One impact of a neutral 25 eV Ar atom on β-Si3N4(0001) with 6.0 NH2/nm² and 6.0 NH/nm² after substituting F for 4.0 NH2/nm² (incidence ⊥ surface, F 1.43 Å off the incident axis at depth 0.2 Å, H 1.64 Å off it at depth 0.8 Å, slab T = 0 K, depth from the top host atom (+ below, − above)) was studied in r2SCAN molecular dynamics (remark: one trajectory, not a mean), where its E_kin of the slab at 41.9 fs equals 11.78 eV, its E_kin of the slab at 64.4 fs equals 6.01 eV, its E_kin of the slab at 120.1 fs equals 8.14 eV, its E_kin of the slab at 165.5 fs equals 10.19 eV, its E_kin of the slab at 202.3 fs equals 6.31 eV and its E_kin of the slab at 237 fs equals 7.09 eV. Within rev-vdW-DF2, the loss of one Cl atom from adsorbed RuCl4 to the Ru(0001) surface, leaving RuCl3* and Cl*, at a CH3 precoverage of 5.9 per nm² (slab cell with a surface area of 1.02 nm²) (remark: the saddle has no imaginary mode on a rigid slab; the layer rearranges into a higher form than its reference, and a lower one may exist) is found to have a TS Ru···Cl distance (bond cleavage) of 3.15 Å, a net Bader charge of the adsorbate at the transition state of -1.04 e and an E_ZPE(TS) − E_ZPE(IS) of -0.01 eV. a single Al atom adsorbed on Au(111) at a biaxial strain of −1.5% was studied in transition-state theory on RPBE with r2SCAN+rVV10's prefactor (remark: not checked against measurements; the prefactor is assumed, and may be tenfold off), where its k_ex per path, adatom ↔ surface atom (T = 25 °C) equals 9.2e+10 s⁻¹. Within RPBE//rev-vdW-DF2, the dissociation of adsorbed SiF2(CH3)2 into adsorbed SiF(CH3)2 and F on Pt(111) (remark: not checked against measurements) is found to have a reaction energy for separately adsorbed reactants and products of 1.44 eV. the reaction Hf(NH)Cl2* → HfCl2* + NH* on Hf/N-terminated HfN(100) was studied in harmonic transition-state theory on rev-vdW-DF2 (remark: this method missed its lab check on barriers), where its log₁₀ of the forward rate constant k_f (s⁻¹) at 200 °C equals -8.0, its log₁₀ of the forward rate constant k_f (s⁻¹) at 300 °C equals -4.3, its log₁₀ of the forward rate constant k_f (s⁻¹) at 400 °C equals -1.7 and its log10 k_b (s⁻¹ per site, unit coverages) at 300 °C equals 7.7. Within r2SCAN+rVV10, the reaction H* + H* → H2(g) (recombinative desorption) at two bonded surface atoms (B-H and N-H) on otherwise clean GaN(10-10) (1.32 nm² cell) (remark: this method missed its lab check on barriers) is found to have a ΔE‡ of 2.03 eV and an E_b,rev referenced to the adsorbed products of 1.34 eV. O2 adsorbed on Rh(211) precovered with 5.6 Cl per nm² (1.07 nm² cell) was studied in rev-vdW-DF2 (remark: an adsorbed state may be short-lived), where its smallest bond length between O of the adsorbate and Rh of the surface equals 1.98 Å and its intra-adsorbate O–O bond length equals 1.40 Å. Within r2SCAN+rVV10, the ligand transfer O* + BF3 → O-BF2* + F*, which hands F to a top Y atom (originally bonded to 5 O) on bare bixbyite Y2O3(111) (1.94 nm² cell) is found to have a ΔE_ZPE for the barrier measured from the adsorbed state of -0.01 eV, a zero-point energy correction to the transition-state energy, relative to the separated reactants of 0.01 eV and a zero-point energy correction to the pre-reaction adsorption energy of 0.03 eV. Within harmonic transition-state theory on optB88-vdW//rev-vdW-DF2, WOF4(a) → WF4(a) + O(a) on Si-terminated t-WSi2(112) predosed to a coverage of 6.4 Cl atoms/nm² (slab cell with a surface area of 1.24 nm²) (remark: the same calculation in rev-vdW-DF2 missed its lab check on clean surfaces' barriers; the layer has a lower arrangement that the search missed; the saddle has no imaginary mode on a rigid slab; the surface itself rearranges; may include a further rebuilding of the surface; may be too fast, as any rise to the separated fragments isn't counted) is found to have a log10 γ (reaction probability per gas-phase collision with the surface, no blocking by the layer, 300 °C) of -15.3. the fluorine-on-oxygen substitutional defect in amorphous indium-gallium-zinc oxide (In:Ga:Zn molar ratio of 2:3:1) (where the host O had one 1.83 Å bond to Ga and two bonds to In of 2.01 and 2.33 Å) was studied in r2SCAN meta-GGA (remark: a learned potential made the glass; not checked against measurements; one site in one model), where its Fermi level, counted upwards from the conduction band minimum, at which the ion takes two electrons and parts into a neutral O vacancy and a distant ion (charge +1) equals -0.02 eV. Within r2SCAN meta-GGA, cleavage fracture on (100) planes in cobalt monosilicide (P2_13) (B20 prototype, cleavage between layers separated by 1.28 Å, symmetric mixed Co/Si termination) is found to have a number of broken bonds per unit area of 73.0 per nm² and a longitudinal elastic constant normal to the plane of 421 GPa. Within r2SCAN+rVV10, one sulfur atom on free-standing monolayer hexagonal BN with a B monovacancy whose 3 surrounding atoms are replaced by O (remark: bonds of the sheet break open; the atom probably desorbs more easily than it passes) is found to have a ZPE correction to the sheet-crossing activation energy from the adsorbed state of 0.02 eV. The ligand transfer O* + SOBr2 → O-SOBr* + Br*, which hands Br to a top Mg atom (originally bonded to 5 O) on bare MgO(100) (1.41 nm² cell) was studied in RPBE//r2SCAN+rVV10 (remark: not checked against measurements; the ligand ends on another atom), where its activation barrier relative to the adsorbed state equals 0.48 eV, its transition state energy with respect to the separated reactants equals 0.26 eV and its reverse barrier (from the adsorbed state) equals 0.85 eV. Within r2SCAN molecular dynamics, the recoil ejection of Mo from the surface of initially bare Mo(110), then modified (added N: 1.2 per nm²) (kick along the outward normal to the Mo atom, which has 10 Mo-Mo and 1 Mo-N bonds to the surface and lies 1.10 Å below the highest atom, 0.84 nm² cell at 0 K, one trajectory after a recoil of 9.643 eV) is found to have a largest force drawing Mo back toward the surface of 2.70 eV/Å, a height of the Mo atom above its initial position when the force peaks of 2.62 Å, an angle between the flight direction and the surface normal as the Mo comes clear of 46 deg, a tangential kinetic energy of the molybdenum atom as it breaks free of the surface of 0.38 eV, a kinetic energy E_k of the slab as the molybdenum atom comes free of the surface of 0.94 eV and a maximum atomic displacement in the slab as the Mo atom clears the surface of 0.34 Å. Within ωB97X-D3(BJ), the gas-phase oxidative addition Cu(acac) + N2H4 → Cu(acac)(NH2)2 (acac: acetylacetonate) is found to have a q_Hirshfeld(Cu) in the first reactant of 0.41 e, an interatomic distance of the second reactant's N–N bond involved in the reaction of 1.42 Å, a Mayer bond order of the reacting N–N bond in the second reactant of 1.08 and a Hirshfeld charge of the reacting N atom in the second reactant of -0.23 e. Within r2SCAN ΔSCF on r2SCAN+rVV10 geometries, a surface Cu atom (bonded to O, and to Cl of the adsorbate; 0.7 Å below the adsorbate-free surface's top heavy atom) beside reacted SiMe3Cl (split into C3H9Si (on Cu and O) and Cl (on Cu)) on bare Cu2O(111) (coverage 0.81 per nm²) (remark: its lab check passed, but had no case like this; another termination may be more stable; the surface is metastable, as it has a lower form; includes a rearrangement of the slab; other products may be lower; less sure for a transition metal in a compound) is found to have a Cu 2p3/2 binding energy shift relative to the substrate peak of 0.27 eV, a Cu 2p3/2 CLS in the initial-state approximation, relative to the substrate peak of -0.03 eV and a final-state contribution to the Cu 2p3/2 core-level shift relative to the substrate peak of 0.30 eV. the aqueous cleavage of the Si-H bond of Si(SiH3)F2-H (a cluster model of silicon) by acid hydrolysis with H3O⁺ (3 further explicit waters, etchant at 1 mol/L, associative path) was studied in DLPNO-CCSD(T)/CBS//B3LYP-D4 plus ωB97M-V/SMD solvation (remark: this method missed its lab check; probably too high, as the hydronium must stay beside the bond), where its relative Gibbs energy of the pre-reactive complex (25 °C, separated reactants as zero) equals 36.7 kJ mol⁻¹, its Gibbs energy change from the separated reactants to the first intermediate (adduct) at 25 °C equals 57.6 kJ mol⁻¹, its G(INT2, adduct) − G(separated reactants) at 25 °C equals 84.2 kJ mol⁻¹, its G(TS3) − G(separated reactants), Si–H breaks, H transfers, 25 °C equals 113.7 kJ mol⁻¹ and its relative Gibbs energy of the post-reaction complex (25 °C, separated reactants as zero) equals -48.3 kJ mol⁻¹. Within binary-encounter-Bethe (BEB) theory on G0W0 levels//ωB97X-D3(BJ), gaseous AsH2(NiPr2) (name: (diisopropylamino)arsine) (remark: not checked against measurements) is found to have an electron-impact ionization rate constant (Maxwellian EEDF, T_e = 2 eV) of 7.5e-16 m³/s, an electron-impact ionization rate constant (Maxwellian EEDF, T_e = 3 eV) of 5.6e-15 m³/s, an electron-impact ionization rate constant (Maxwellian EEDF, T_e = 5 eV) of 3.5e-14 m³/s and an electron-impact ionization rate constant (Maxwellian EEDF, T_e = 10 eV) of 1.8e-13 m³/s. the gas-phase ion-pair formation e⁻ + CoFCl(tmeda) → CoCl(tmeda)⁺ + F⁻ + e⁻ (tmeda: tetramethylethylenediamine) was studied in r2SCAN-D4//ωB97X-D3(BJ) (remark: not checked against measurements), where its 0 K thermochemical limit for the reaction equals 7.29 eV. Within ωB97M-V/SMD//B3LYP-D4, the second transition state in the aqueous oxidation of the Si-Si bond of Si(OH)F-Si on an edge of a ten-atom cage cut from silicon and capped with H, as on a (100) face (a cluster model of silicon) by H2O2 with HF (3 further explicit waters, etchant at 1 mol/L, its parts already together, multistep oxidation; at this point: Si-O forms, Si-Si breaks, O-O breaks and H transfer) is found to have a WBI of the Si–Si bond to the leaving group of 0.68, an IAO atomic charge at the Si centre of 1.28 e and a charge of the departing Si atom in the intrinsic atomic orbital basis of -0.06 e. Within PBEsol on HSE06 geometries, a Sc-on-Hf substitution complexed with Li in an interstitial position (Sc_Hf–Li_i) in monoclinic hafnium oxide (charge +1, spin 1/2, about C1 symmetry, nucleus: Sc with 7 O at 2.04 to 2.27 Å and 1 Li at 2.43 Å, part of the defect, 2.19 Å from the atom with the most spin) (remark: not checked against measurements) is found to have a ⁴⁵Sc quadrupolar coupling constant C_Q of 9.35 MHz. The band of the twist of CH2 bonded to C and N (mixed with the rock of CH3 bonded to C; the lower in wavenumber of 2 such; one mode per cell) at the reacting site before the step (O)2Hf(NEtMe)2* + H2O → (O)2Hf(NEtMe)(OH)* + HNEtMe (earlier: Hf(NEtMe)4 binds at O-H and loses NEtMe as HNEtMe, then the grafted group loses NEtMe as HNEtMe to another O-H) on amorphous SiO2 with 4.1 OH per nm² (1.5 nm² cell) was studied in r2SCAN+rVV10 (remark: one small patch, and a learned potential made the glass), where its fraction of the band's vibrational character from the assigned motion equals 75 %. Within HSE06 on r2SCAN geometries, an O atom (bonded to 1 In and 3 Zn at 1.95 to 2.28 Å) (the higher in coupling of 2 such) in In-Zn-O in the amorphous phase (In:Zn at. ratio 1:3) (pristine, quenched model 5) (remark: such values missed their lab check; a learned potential made the glass) is found to have a ¹⁷O quadrupole coupling C_Q (eQV_zz/h) of 3.15 MHz. Within LAK on r2SCAN geometries, an O atom (bonded to 3 Ga; 3.82 Å from the defect) (the higher in coupling of 2 such) at an O vacancy holding two H (charge 0; as two H on metals; the missing O was bonded to 2 Ga and 1 Zn; nearest metals Ga at 1.8 Å, Ga at 2.4 Å, Zn at 2.6 Å, Ga at 3.0 Å and Ga at 3.6 Å) in amorphous multicomponent oxide with In, Ga and Zn cations in a mole ratio of 1:4:1 (remark: such values missed their lab check; a learned potential made the glass; includes a lasting rearrangement of the glass) is found to have a ¹⁷O quadrupole coupling C_Q (eQV_zz/h) of 5.33 MHz. Within HSE06 hybrid DFT, a Ga-on-Al substitution complexed with a Li-on-Al substitution (Ga_Al–Li_Al) in aluminum nitride (charge +1, spin 3/2, about Cs symmetry, nucleus: Al with 4 N at 1.87 to 1.89 Å, 1.89 Å from the atom with the most spin, mean of 2 alike) (remark: the isotropic part lacks core polarization) is found to have a smallest-magnitude principal component of A(²⁷Al) of -7.98 MHz, an aluminum-27 A-tensor principal value ranked second by magnitude of -9.08 MHz and a largest-magnitude principal component of A(²⁷Al) of -9.24 MHz. Within r2SCAN ΔSCF on r2SCAN+rVV10 geometries, a surface Zn atom (bonded to 3 O, and to N of the adsorbate; 1.1 Å below the adsorbate-free surface's top heavy atom) beside the adsorbed product of the step O-Sn(iPr)(NMe2)2* + H2O → O-Sn(iPr)(NMe2)(OH)* + HNMe2 (earlier: Sn(iPr)(NMe2)3 binds at O-H and loses NMe2 as HNMe2) on hydroxylated wurtzite ZnO(0001), with 5.6 bridging OH per nm² (coverage 0.92 per nm²) (remark: its lab check passed, but had no case like this; the slab has an unscreened polarization field; the slab's own field lowers the top's lines by roughly 0.2 eV against the substrate's; the product may have lower forms) is found to have a Zn 2p3/2 binding energy shift relative to the substrate peak of 0.26 eV and a Zn 2p3/2 CLS in the initial-state approximation, relative to the substrate peak of 0.26 eV. interstitial F in amorphous In2O3 was studied in HSE06 hybrid DFT (remark: a learned potential made the glass; not checked against measurements; a lower hop is often missed; one hop doesn't show how mobile it is), where its σ(E_a) over sites, lowest single hop of F, q = -1 equals 0.38 eV. Within HISS, H in an interstitial position complexed with O in an interstitial position (H_i–O_i) in 4H-silicon carbide (μ_tot(q = 0) = 1 μB, μ_tot(q = -1) = 0 μB, q = 0 in a metastable atomic configuration) (remark: one charge is never the lowest (negative U); such values missed their lab check) is found to have a vertical photoluminescence energy for electron capture at charge 0 of 1.92 eV, an E_abs for electron photoemission to the conduction band from q = -1 (vertical) of 3.38 eV, a vertical emission energy for radiative hole capture at charge state -1 of 0.30 eV and an optical ionization energy (vertical) for hole detrapping from charge 0 of 1.76 eV. An O atom (bonded to 1 Ga and 3 Zn; 3.63 Å from the defect) at an O vacancy with one H 4.0 Å away (charge -1; as H on metal; the missing O was bonded to 2 In and 1 Ga; the metals nearest to the vacant site are Zn at 1.7 Å, In at 2.0 Å, In at 2.5 Å, Zn at 3.0 Å and Ga at 3.5 Å) in amorphous InGaZnO4 quenched at 270 K/ps was studied in r2SCAN meta-GGA (remark: not checked against measurements; a learned potential made the glass; it may ionize in a larger cell; metals trap two of the electrons, and in HSE06 such forms are almost never as stable as charge +1; without the cell's charged background, about 0.2 eV higher per unit of positive charge; with the core hole its sign may differ), where its initial-state O 1s binding energy relative to the average for oxygen in the defect-free film equals 0.69 eV and its defect-induced initial-state shift in the O 1s binding energy of the same atom equals 0.41 eV. the surface reaction SiH3SiH2SiH2(a) → SiH3SiH2(a) + SiH2(a) on NiSi(010) terminated by both Ni and Si atoms (cell with b < a < c) was studied in harmonic transition-state theory on RPBE//rev-vdW-DF2 (remark: an adsorbate has partly split; the barrier may be far too high, as the path may not begin at the reactant's lowest pose), where its log₁₀ of the forward rate constant k_f (s⁻¹) at 200 °C equals 6.5, its log₁₀ of the forward rate constant k_f (s⁻¹) at 300 °C equals 7.7 and its log₁₀ of the forward rate constant k_f (s⁻¹) at 400 °C equals 8.5. an isolated Nb adatom at the A-type step (square microfacet) of Al(111) was studied in DFT (PBEsol) (remark: the same calculation in r2SCAN+rVV10 missed its lab check on metal adatoms; the adatom is metastable, as it's lower once it enters or rearranges the surface; functionals disagree on its spin), where its E_ads(step foot) relative to the gas-phase atom (negative = exothermic) equals -6.020 eV. Within r2SCAN with HSE06 band edges, C in an interstitial position (C_i) in monoclinic zirconia (P2_1/c) (remark: a lower state may be missing; such peaks were too low in GaN) is found to have a photoluminescence peak energy for radiative recombination of a valence-band hole with the defect in charge state -2 of 2.25 eV.